| compound | space group | system | theory | remark | result |
|---|---|---|---|---|---|
| tetragonal LaCrCl2F4 | I4/mmm | +1% biaxial strain in the (001) plane | r²SCAN+rVV10 | - | largest spin moment on one atom 2.546 μB; orbital moment of the most magnetic element -0.030 μB; energy relative to the unstrained cell 2.783 meV/atom; mean in-plane stress, positive in tension 1.906 GPa |
| tetragonal YbMnIn5 | P4/mmm | - | PBEsol | 4f moments left out | largest spin moment on one atom 3.013 μB |